2H-NbSe2 in P63/mmc, Hf substituting for Nb, 1 in 8
functional: optB88-vdW
remark: doubtful: it includes the strain energy of another functional's geometry
substitutional energy: -0.81 eV

Sc2AsSe in P4/mmm, neutral Ar interstitial, 32-atom cell
functional: BEEF-vdW
electronic density of states near the Fermi level (within about 0.4 eV): 0.440 states/eV per atom